We ran PBE on the (100) surface of FeCoB2 [Pmn21] (4.5 Å film) and found that its average nearest-neighbor distance ⟨d_NN⟩ is 1.944 Å, its film thickness t from the outermost nuclear positions is 2.931 Å and its minimum distance between any two atoms is 1.798 Å.
We ran PBE on a slab model of the (001) surface of Sn4Au (roughly 10 Å in thickness, outermost Sn sites occupied by Bi) and found that its DOS near E_F (about ±0.2 eV) is 0.379 states/eV per atom.